{"compound": "a-In-Ga-O (cation ratio In:Ga = 1:2)", "system": "H atom (neighbours Ga at 1.54 Å (which has 3 O), Ga at 2.08 Å (4 O); nearest O at 2.28 and 2.47 Å) at an O vacancy with one H 3.7 Å away (charge 0; as H on metal; the missing O was bonded to 3 Ga; the metals nearest to the vacant site are Ga at 1.7 Å, In at 2.2 Å, In at 2.3 Å, In at 3.0 Å and Ga at 3.4 Å)", "method": "r²SCAN", "remark": "not checked against measurements; a learned potential made the glass; this form is never the stable one in HSE06", "isotropic hyperfine constant A_iso of ¹H [MHz]": 11.6, "weakest principal hyperfine coupling to the hydrogen-1 nucleus [MHz]": 10.1, "second-strongest principal hyperfine coupling to the hydrogen-1 nucleus [MHz]": 10.8, "strongest principal hyperfine coupling to the hydrogen-1 nucleus [MHz]": 14.0}
{"compound": "low-density a-InGaZnO4 (ρ = 4.75 g/cm³)", "system": "H atom (neighbours Zn at 1.68 Å (which has 3 O), In at 2.13 Å (5 O); nearest O at 2.69 and 3.08 Å) at an O vacancy holding one H (charge 0; as H on metal; the missing O was bonded to 2 In and 1 Zn; nearest metals In at 2.1 Å, Zn at 2.2 Å, In at 2.4 Å, Ga at 3.1 Å and Ga at 3.8 Å)", "method": "r²SCAN", "remark": "not checked against measurements; a learned potential made the glass; it may ionize in a larger cell; this form is never the stable one in HSE06", "isotropic hyperfine constant A_iso of ¹H [MHz]": 57.9, "weakest principal hyperfine coupling to the hydrogen-1 nucleus [MHz]": 52.9, "second-strongest principal hyperfine coupling to the hydrogen-1 nucleus [MHz]": 53.8, "strongest principal hyperfine coupling to the hydrogen-1 nucleus [MHz]": 67.0}
{"compound": "amorphous In-Ga-Zn oxide (In:Ga:Zn = 1:1:2)", "system": "H atom (neighbours In at 1.80 Å (which has 5 O); nearest O at 2.41 and 2.67 Å) at an O vacancy with one H 4.0 Å away (charge 0; as H on metal; the missing O was bonded to 2 In and 2 Zn; the metals nearest to the vacant site are Ga at 1.8 Å, In at 2.0 Å, Zn at 2.1 Å, Zn at 2.8 Å and Zn at 3.3 Å)", "method": "HSE06 on r²SCAN geometries", "remark": "not checked against measurements; a learned potential made the glass; this form is never the stable one in HSE06", "isotropic hyperfine constant A_iso of ¹H [MHz]": 11, "weakest principal hyperfine coupling to the hydrogen-1 nucleus [MHz]": 9.7, "second-strongest principal hyperfine coupling to the hydrogen-1 nucleus [MHz]": 10.5, "strongest principal hyperfine coupling to the hydrogen-1 nucleus [MHz]": 12.9}
{"compound": "amorphous In-Ga-Zn oxide (In:Ga:Zn = 1:3:2)", "system": "H that isn't a hydroxyl's at an O vacancy holding one H (charge 0; with one electron trapped on metals)", "method": "LAK on r²SCAN geometries", "remark": "not checked against measurements; a learned potential made the glass; such forms are almost never the stable ones; some sites may ionize in a larger cell; some sites have a separate and much higher structure than the next lower charge's", "site-averaged isotropic hyperfine constant of ¹H (23 sites) [MHz]": 61, "lowest isotropic hyperfine constant of ¹H across 23 sites [MHz]": -1.0, "max. a_iso(¹H) over 23 sites [MHz]": 223, "site-to-site variation in the isotropic ¹H hyperfine coupling (1σ, 23 sites) [MHz]": 68, "¹H isotropic hfc, mean over 6 sites where it bonds to 2 Ga [MHz]": 36}
{"compound": "amorphous InGaZnO_x (In/Ga/Zn molar ratio 1/4/1)", "system": "H atom (neighbours Ga at 1.57 Å (which has 3 O); nearest O at 2.39 and 2.70 Å) at an O vacancy holding one H (charge 0; as H on metal; the missing O was bonded to 3 Ga; nearest metals Ga at 1.8 Å, Ga at 2.1 Å, Ga at 2.3 Å, Zn at 2.8 Å and Ga at 3.1 Å)", "method": "HSE06 on r²SCAN geometries", "remark": "not checked against measurements; a learned potential made the glass; this form is never the stable one in HSE06", "isotropic hyperfine constant A_iso of ¹H [MHz]": 4.7, "weakest principal hyperfine coupling to the hydrogen-1 nucleus [MHz]": 3.2, "second-strongest principal hyperfine coupling to the hydrogen-1 nucleus [MHz]": 3.3, "strongest principal hyperfine coupling to the hydrogen-1 nucleus [MHz]": 7.6}
{"compound": "a-Ga-Zn-O (cation ratio Ga:Zn = 1:5)", "system": "H atom (neighbours Zn at 1.74 Å (which has 3 O), Zn at 1.80 Å (3 O), Ga at 2.15 Å (3 O); nearest O at 2.55 and 2.60 Å) at an O vacancy holding one H (charge 0; as H on metal; the missing O was bonded to 1 Ga and 2 Zn; nearest metals Ga at 1.6 Å, Zn at 1.9 Å, Zn at 1.9 Å, Zn at 2.9 Å and Ga at 3.2 Å)", "method": "HSE06 on r²SCAN geometries", "remark": "not checked against measurements; a learned potential made the glass; it may ionize in a larger cell; this form is never the stable one in HSE06", "isotropic hyperfine constant A_iso of ¹H [MHz]": 204, "weakest principal hyperfine coupling to the hydrogen-1 nucleus [MHz]": 199, "second-strongest principal hyperfine coupling to the hydrogen-1 nucleus [MHz]": 200, "strongest principal hyperfine coupling to the hydrogen-1 nucleus [MHz]": 214}
{"compound": "amorphous InGaZnO_x (In/Ga/Zn molar ratio 4/2/3)", "system": "H atom (neighbours Zn at 1.64 Å (which has 3 O), In at 2.15 Å (4 O); nearest O at 2.78 and 2.79 Å) at an O vacancy holding one H (charge 0; as H on metal; the missing O was bonded to 2 In and 2 Zn; nearest metals In at 1.9 Å, Zn at 2.2 Å, In at 2.3 Å, Zn at 2.3 Å and In at 3.3 Å)", "method": "LAK on r²SCAN geometries", "remark": "not checked against measurements; a learned potential made the glass; this form is never the stable one in HSE06", "isotropic hyperfine constant A_iso of ¹H [MHz]": 102, "weakest principal hyperfine coupling to the hydrogen-1 nucleus [MHz]": 100, "second-strongest principal hyperfine coupling to the hydrogen-1 nucleus [MHz]": 101, "strongest principal hyperfine coupling to the hydrogen-1 nucleus [MHz]": 106}
{"compound": "amorphous Ga2O3", "system": "H atom (neighbours Ga at 1.54 Å (which has 3 O), Ga at 1.93 Å (4 O); nearest O at 2.38 and 2.50 Å) at an O vacancy with one H 2.9 Å away (charge 0; as H on metal; the missing O was bonded to 3 Ga; the metals nearest to the vacant site are Ga at 1.4 Å, Ga at 1.8 Å, Ga at 2.6 Å, Ga at 3.4 Å and Ga at 3.5 Å)", "method": "LAK on r²SCAN geometries", "remark": "not checked against measurements; a learned potential made the glass; this form is never the stable one in HSE06", "isotropic hyperfine constant A_iso of ¹H [MHz]": 2.0, "weakest principal hyperfine coupling to the hydrogen-1 nucleus [MHz]": 0.4, "second-strongest principal hyperfine coupling to the hydrogen-1 nucleus [MHz]": 0.9, "strongest principal hyperfine coupling to the hydrogen-1 nucleus [MHz]": 4.8}
{"compound": "a-Ga-Zn-O (cation ratio Ga:Zn = 1:1)", "system": "H atom (neighbours Ga at 1.69 Å (which has 3 O), Zn at 1.83 Å (4 O); nearest O at 2.60 and 2.81 Å) at an O vacancy holding one H (charge 0; as H on metal; the missing O was bonded to 1 Ga and 2 Zn; nearest metals Ga at 1.7 Å, Zn at 2.0 Å, Zn at 2.1 Å, Ga at 2.9 Å and Zn at 3.3 Å)", "method": "LAK on r²SCAN geometries", "remark": "not checked against measurements; a learned potential made the glass; it may ionize in a larger cell; this form is never the stable one in HSE06", "isotropic hyperfine constant A_iso of ¹H [MHz]": 110, "weakest principal hyperfine coupling to the hydrogen-1 nucleus [MHz]": 108, "second-strongest principal hyperfine coupling to the hydrogen-1 nucleus [MHz]": 108, "strongest principal hyperfine coupling to the hydrogen-1 nucleus [MHz]": 115}
{"compound": "amorphous InGaZnO_x (In/Ga/Zn molar ratio 2/3/1)", "system": "H atom (neighbours Ga at 1.65 Å (which has 3 O), In at 1.95 Å (5 O); nearest O at 2.58 and 2.62 Å) at an O vacancy with one H 3.0 Å away (charge 0; as H on metal; the missing O was bonded to 2 In, 1 Ga and 1 Zn; the metals nearest to the vacant site are In at 1.9 Å, In at 2.0 Å, In at 2.6 Å, In at 2.9 Å and In at 3.4 Å)", "method": "LAK on r²SCAN geometries", "remark": "not checked against measurements; a learned potential made the glass; the structure isn't a minimum in HSE06; this form is never the stable one in HSE06", "isotropic hyperfine constant A_iso of ¹H [MHz]": 14.1, "weakest principal hyperfine coupling to the hydrogen-1 nucleus [MHz]": 12.5, "second-strongest principal hyperfine coupling to the hydrogen-1 nucleus [MHz]": 13.0, "strongest principal hyperfine coupling to the hydrogen-1 nucleus [MHz]": 16.8}
{"compound": "amorphous InGaZnO_x (In/Ga/Zn molar ratio 1/2/1)", "system": "H atom (neighbours Ga at 1.65 Å (which has 3 O), Zn at 1.76 Å (3 O); nearest O at 2.59 and 2.68 Å) at an O vacancy holding one H (charge 0; as H on metal; the missing O was bonded to 2 Ga and 1 Zn; nearest metals Zn at 1.7 Å, Ga at 1.9 Å, Ga at 1.9 Å, Ga at 3.1 Å and Zn at 3.3 Å)", "method": "HSE06 on r²SCAN geometries", "remark": "not checked against measurements; a learned potential made the glass; it may ionize in a larger cell; this form is never the stable one in HSE06", "isotropic hyperfine constant A_iso of ¹H [MHz]": 127, "weakest principal hyperfine coupling to the hydrogen-1 nucleus [MHz]": 117, "second-strongest principal hyperfine coupling to the hydrogen-1 nucleus [MHz]": 120, "strongest principal hyperfine coupling to the hydrogen-1 nucleus [MHz]": 144}
{"compound": "amorphous InGaZnO_x (In/Ga/Zn molar ratio 1/3/6)", "system": "H atom (neighbours Zn at 1.62 Å (which has 3 O), Zn at 1.92 Å (4 O); nearest O at 2.50 and 2.64 Å) at an O vacancy with one H 2.4 Å away (charge 0; as H on metal; the missing O was bonded to 1 Ga and 2 Zn; the metals nearest to the vacant site are Zn at 1.6 Å, Ga at 1.8 Å, Ga at 2.7 Å, Zn at 2.9 Å and Zn at 3.4 Å)", "method": "LAK on r²SCAN geometries", "remark": "not checked against measurements; a learned potential made the glass; this form is never the stable one in HSE06", "isotropic hyperfine constant A_iso of ¹H [MHz]": 37.1, "weakest principal hyperfine coupling to the hydrogen-1 nucleus [MHz]": 34.5, "second-strongest principal hyperfine coupling to the hydrogen-1 nucleus [MHz]": 35.3, "strongest principal hyperfine coupling to the hydrogen-1 nucleus [MHz]": 41.5}